Calculated properties

r2SCAN meta-GGA gives an excess electron self-trapped as a small polaron in zinc-blende gallium phosphide (remark: no self-trapped carrier was found) an EST of 0.00 eV.
r2SCAN+rVV10 predicts that a self-trapped electron in AuCl (I41/amd) (remark: no self-trapped carrier was found) has an EST of 0.00 eV.
r2SCAN+rVV10 gives an excess electron self-trapped as a small polaron in delta-germanium disulfide (I4_1/acd, #142) an EST of 0.08 eV, a level position below the CBM of 1.00 eV and a strain energy of the distorted lattice of 0.92 eV.
r2SCAN meta-GGA predicts that a self-trapped hole in Ti3Sn7O20 (Cmmm) has an EST of 0.29 eV, a trap level above the valence band edge of 1.28 eV, a strain energy of the distorted lattice of 0.99 eV and a hopping activation energy Ea of 0.20 eV.
r2SCAN+rVV10 gives a self-trapped hole polaron in orthorhombic ScAsS3 (Pnma, #62) (remark: no self-trapped carrier was found) an EST of 0.00 eV.
r2SCAN+rVV10 predicts that an excess electron self-trapped as a small polaron in monoclinic C7H6N4Zn (C2/c, #15) has an EST of 0.14 eV, a level position below the CBM of 0.56 eV and a strain energy of the distorted lattice of 0.42 eV.
r2SCAN meta-GGA predicts that a self-trapped hole polaron in tetragonal K3(SeO4)F (I4/mcm, #140) has an EST of 1.02 eV, a trap level above the valence band edge of 2.61 eV and a strain energy of the distorted lattice of 1.59 eV.
r2SCAN+rVV10 gives a self-trapped hole polaron in rhombohedral TeSe2 (R-3m, #166) (remark: no self-trapped carrier was found) an EST of 0.00 eV.
r2SCAN+rVV10 predicts that an excess electron self-trapped as a small polaron in 2H-gallium(II) sulfide (remark: no self-trapped carrier was found) has an EST of 0.00 eV.
r2SCAN+rVV10 predicts that a self-trapped electron in Cd2TeSe (I-42d) (remark: no self-trapped carrier was found) has an EST of 0.00 eV.
r2SCAN+rVV10 gives an excess electron self-trapped as a small polaron in monoclinic Cd3Se2S (Cc, #9) (remark: no self-trapped carrier was found) an EST of 0.00 eV.
r2SCAN meta-GGA predicts that a self-trapped hole in ScNbO4 (Pnc2) has an EST of 0.66 eV, a trap level above the valence band edge of 1.80 eV, a strain energy of the distorted lattice of 1.14 eV and a hopping activation energy Ea of 0.21 eV.
r2SCAN+rVV10 gives a self-trapped hole in HgZnTe2 (P-4m2) (remark: no self-trapped carrier was found) an EST of 0.00 eV.
r2SCAN meta-GGA gives a self-trapped hole polaron in orthorhombic Mg2HgS3 (Fdd2, #43) an EST of 0.10 eV, a trap level above the valence band edge of 1.16 eV and a strain energy of the distorted lattice of 1.06 eV.
r2SCAN meta-GGA gives a self-trapped hole polaron in orthorhombic Ba2Ga6O11 (Pnnm, #58) an EST of 0.99 eV, a trap level above the valence band edge of 2.23 eV and a strain energy of the distorted lattice of 1.24 eV.
r2SCAN+rVV10 predicts that a self-trapped hole polaron in monoclinic C12H10MgO5S (C2/c, #15) has an EST of 0.22 eV, a trap level above the valence band edge of 0.70 eV and a strain energy of the distorted lattice of 0.48 eV.